Calculated properties

crystal	space group	system	method	result
hexagonal LiNbO₂	P6₃/mmc	Cl-on-O substitution (ClO), 1 out of 16	r²SCAN	total magnetization of the cell 0.998 Bohr magnetons; largest on-site spin moment 0.206 Bohr magnetons
orthorhombic GeSnO₄	Cmmm	(010) surface, d_slab = 9.8 Å	PBE	electron affinity χ 6.2 eV